Computed values

r2SCAN+rVV10 with independent particles and HSE06's gap, at long wavelengths run on tetragonal Mg₃GaAlTe₄ (I4̄m2, tetragonal) finished: zero-frequency birefringence at the independent-particle level = 0.098, long-wavelength refractive index (IPA) = 2.59
r2SCAN+U with independent particles and r2SCAN+U's gap, at long wavelengths run on monoclinic Sr₂AgCuO₄ (C2/m, monoclinic) finished: zero-frequency birefringence at the independent-particle level = 2.630, long-wavelength refractive index (IPA) = 3.21
r2SCAN with independent particles and HSE06's gap, at long wavelengths run on orthorhombic LuNbO₃ (Ima2, orthorhombic) finished: zero-frequency birefringence at the independent-particle level = 0.669, long-wavelength refractive index (IPA) = 2.59
an independent-particle absorption spectrum (r2SCAN, shifted to HSE06's gap) run on orthorhombic SrSb₂Te₈Se₂ (C222₁, orthorhombic) finished: zero-frequency birefringence at the independent-particle level = 0.594, difference in optical absorption threshold between polarizations = 0.04 eV, long-wavelength refractive index (IPA) = 4.36, IPA optical dielectric constant = 19.04, photovoltaic efficiency limit for an absorber thickness of 50 nm = 24.0 %, theoretical blueshift of the optical absorption onset from the electronic band gap = 0.14 eV
r2SCAN+D4 with independent particles and HSE06's gap, at long wavelengths run on Ge5S6 (C2/m) finished: zero-frequency birefringence at the independent-particle level = 0.354, long-wavelength refractive index (IPA) = 2.59
r2SCAN with independent particles and HSE06's gap, at long wavelengths run on ZnSnO2 (P21/c) finished: zero-frequency birefringence at the independent-particle level = 0.043, long-wavelength refractive index (IPA) = 2.11
r2SCAN with independent particles and HSE06's gap, at long wavelengths run on rhombohedral Y₃Zr₉Pt₉Au₃Sb₁₆ (R3, rhombohedral) finished: zero-frequency birefringence at the independent-particle level = 0.015, long-wavelength refractive index (IPA) = 4.90
r2SCAN with independent particles and HSE06's gap, at long wavelengths run on orthorhombic titania (Pbcn, orthorhombic) finished: zero-frequency birefringence at the independent-particle level = 0.099, long-wavelength refractive index (IPA) = 2.43; vs measured: TiO2 (anatase, I41/amd): refractive index 2.55 (visible); TiO2 (rutile, P42/mnm): size of the birefringence 0.285
an independent-particle absorption spectrum (r2SCAN+rVV10, shifted to HSE06's gap) run on tetragonal In₆Ga₄Te₂₅ (P4/m, tetragonal) finished: zero-frequency birefringence at the independent-particle level = 0.722, difference in optical absorption threshold between polarizations = 0.36 eV, long-wavelength refractive index (IPA) = 3.59, IPA optical dielectric constant = 12.88, photovoltaic efficiency limit for an absorber thickness of 50 nm = 16.9 %, theoretical blueshift of the optical absorption onset from the electronic band gap = 0.12 eV
r2SCAN with independent particles and HSE06's gap, at long wavelengths run on hexagonal Cs₃MgTiBr₉ (P6₃22, hexagonal) finished: zero-frequency birefringence at the independent-particle level = 0.002, long-wavelength refractive index (IPA) = 1.89
r2SCAN+U with independent particles and r2SCAN+U's gap, at long wavelengths run on Ti3O5 (Cmcm) finished: zero-frequency birefringence at the independent-particle level = 1.055, long-wavelength refractive index (IPA) = 2.97; vs measured: refractive index 2.19 (anosovite, at 589 nm, least principal value)
r2SCAN+rVV10 with independent particles and HSE06's gap, at long wavelengths run on tetragonal MgSiTe₅ (I4̄, tetragonal) finished: zero-frequency birefringence at the independent-particle level = 0.952, long-wavelength refractive index (IPA) = 3.49
r2SCAN with independent particles and HSE06's gap, at long wavelengths run on Tl4CdNb2O8 (P-4) finished: zero-frequency birefringence at the independent-particle level = 0.109, long-wavelength refractive index (IPA) = 1.94
r2SCAN+D4 with independent particles and HSE06's gap, at long wavelengths run on orthorhombic GeSeS (Pmmn, orthorhombic) finished: zero-frequency birefringence at the independent-particle level = 0.132, long-wavelength refractive index (IPA) = 2.55
r2SCAN+U with independent particles and r2SCAN+U's gap, at long wavelengths run on double perovskite Ca₂FeOsO₆ finished: zero-frequency birefringence at the independent-particle level = 0.043, long-wavelength refractive index (IPA) = 2.59
r2SCAN with independent particles and HSE06's gap, at long wavelengths run on Y4Si3H4Br4F10 (C2/m) finished: zero-frequency birefringence at the independent-particle level = 0.245, long-wavelength refractive index (IPA) = 1.81
r2SCAN+rVV10 with independent particles and HSE06's gap, at long wavelengths run on InMoTe2Br (Pca21) finished: zero-frequency birefringence at the independent-particle level = 0.395, long-wavelength refractive index (IPA) = 3.32
r2SCAN with independent particles and HSE06's gap, at long wavelengths run on monoclinic CaTh₂O₅ (P2₁/c, monoclinic) finished: zero-frequency birefringence at the independent-particle level = 0.035, long-wavelength refractive index (IPA) = 2.01
r2SCAN with independent particles and HSE06's gap, at long wavelengths run on hexagonal La₃AlTiS₇ (P6₃, hexagonal) finished: zero-frequency birefringence at the independent-particle level = 0.877, long-wavelength refractive index (IPA) = 2.83
r2SCAN with independent particles and HSE06's gap, at long wavelengths run on orthorhombic Tl₂TaNbO₆ (Imma, orthorhombic) finished: zero-frequency birefringence at the independent-particle level = 0.014, long-wavelength refractive index (IPA) = 2.51
r2SCAN with independent particles and HSE06's gap, at long wavelengths run on tetragonal Pb₄HfTi₃O₁₂ (I4mm, tetragonal) finished: zero-frequency birefringence at the independent-particle level = 0.021, long-wavelength refractive index (IPA) = 2.30
an independent-particle absorption spectrum (r2SCAN+rVV10, shifted to HSE06's gap) run on tetragonal K₅Se₃ (I4/m, tetragonal) finished: zero-frequency birefringence at the independent-particle level = 0.129, long-wavelength refractive index (IPA) = 1.93, IPA optical dielectric constant = 3.74, photovoltaic efficiency limit for an absorber thickness of 100 nm = 2.1 %, theoretical blueshift of the optical absorption onset from the electronic band gap = 2.01 eV